Compound & Space group & Functional & DOS at EF [per eV per atom] \\
\hline
tetragonal CaSnAs & P4/nmm & r2SCAN+rVV10 & 0.24 \\
orthorhombic BaPd5As3 & Cmcm & r2SCAN & 0.39 \\
orthorhombic YbAuCd & Pnma & r2SCAN & 0.72 \\
monoclinic Ca4Ga2Sn5 & P2/m & r2SCAN & 0.39 \\
monoclinic Ba2Pd6InSn & C2/m & r2SCAN & 0.35 \\
orthorhombic HfPtGa2 & Cmcm & r2SCAN & 0.30 \\
Ba2MgAg3Ga4 & P-4m2 & r2SCAN & 0.64 \\
orthorhombic UMoB4 & Cmmm & r2SCAN & 0.44 \\
Sr4Pt3Au & Pmm2 & r2SCAN & 0.28 \\
LaPt4Zn6 & P-6m2 & r2SCAN & 0.27 \\
tetragonal Sr2Cu4Ga3Ge & P-4m2 & r2SCAN & 0.41 \\
tetragonal Co5Zn2AlB2 & P4/mbm & r2SCAN & 0.38 \\